Q: What does r2SCAN give for VNiB (Cmcm)?
A: The ΔE_f is -0.6 eV/atom.

Task: estimate the r2SCAN result for LaAuOSe (Cmme, No. 67).
Answer: mass per unit volume 8.61 g cm⁻³, energy relative to the most stable decomposition products -3 meV atom⁻¹ and cohesive energy (E_coh) 5.35 eV/atom

Q: What does r2SCAN give for BaRu2O6 (P-31m, No. 162)?
A: The mass per unit volume is 5.38 g cm⁻³, the energy relative to the most stable decomposition products is -37 meV atom⁻¹ and the cohesive energy (E_coh) is 5.19 eV/atom.

Task: estimate the r2SCAN result for Ni2Be3 (I4/mmm, No. 139).
Answer: ΔE_f -0.4 eV/atom

Task: estimate the PBEsol result for Fe2Co4NiGa3 (R-3m, No. 166).
Answer: maximum local magnetic moment 2.69 Bohr magnetons, saturation magnetisation μ_0M_s 0.00 T, magnitude of the spin polarization at the Fermi level 0.0 % and energy gain of the FM state over the most stable alternative spin configuration -12 meV per magnetic atom

Q: What does r²SCAN+rVV10 give for Tl3WO3F3 (Cm, No. 8)?
A: The ΔE_f is -2.1 eV/atom.

Task: estimate the r²SCAN+rVV10 result for UTe2I2 (C2/m, No. 12).
Answer: total magnetic moment per atom 0.0 μB per atom

Q: What does PBEsol+DMFT at 600 K give for Li2YRh3O8 (R-3m, No. 166) (double counting: following, kelvin: 600)?
A: The magnetic-ion character at the poorer band edge in DMFT, set to 0 if gapless or if a wide band determines the gap is 0.0 %.

Task: estimate the r²SCAN+rVV10 result for ordered W0.5Mo0.5Se2 (Pmma, No. 51).
Answer: mass per unit volume 7.98 g cm⁻³ and cohesive energy (E_coh) 4.89 eV/atom

Task: estimate the G0W0@HSE06 result for cobaltic fluoride (C2/c, No. 15).
Answer: minimum direct quasiparticle gap within a single spin channel (G_0W_0, HSE06 starting point) 5.65 eV, energy separation between spin-up and spin-down conduction band minima from one-shot GW on HSE06 0.00 eV, HSE06+G0W0 band gap 5.63 eV and energy separation between spin-up and spin-down valence band maxima from one-shot GW on HSE06 0.00 eV

Task: estimate the r2SCAN result for FeB-type zirconium monogermanide.
Answer: ΔE_f -0.9 eV/atom

Task: estimate the r²SCAN+U result for Rb2FeO3 (Cmcm).
Answer: calculated bandgap 0.6 eV